According to r²SCAN, the (100) facet of Li₂TlBi (space group Fm3̄m) has a γ_surf of 0.4 J m-2. According to r²SCAN, the (101̄3) facet of Y₂Co₇B₃ (space group P6/mmm) has a γ_surf of 2.3 J m-2. At the r²SCAN level, the (0001) facet of KLiBeF₄ (space group P6₃) (remark: may be polar) shows a γ_surf of 0.5 J m-2. At the r²SCAN level, the (001) surface of tetragonal Fe3B (space group I-4) shows a γ_surf of 2.7 J m-2. At the r²SCAN+rVV10 level, the (201̄) facet of realgar (As₄S₄) shows a γ_surf of 0.2 J m-2. According to r²SCAN, the (130) facet of Ca₅Al₂Bi₆ (space group Pbam) has a γ_surf of 0.5 J m-2. According to r²SCAN, the (102) facet of Ti₂CoNi (space group P4/mmm) has a γ_surf of 2.0 J m-2. According to r²SCAN+rVV10, the (221̄) facet of Cs₂TeSe₄ (space group C2/m) has a γ_surf of 0.3 J m-2. At the r²SCAN level, the (011̄5) facet of AuSiP (space group R3m) (remark: may be polar) shows a γ_surf of 0.9 J m-2. According to r²SCAN, the (101) facet of LaAu (space group Pnma) has a γ_surf of 0.9 J m-2. At the r²SCAN+rVV10 level, the (001) facet of Ag₂MgSnSe₄ (space group I4̄2m) shows a γ_surf of 0.3 J m-2. According to r²SCAN, the (121) facet of Co₄Pt (space group I4/m) has a γ_surf of 2.0 J m-2.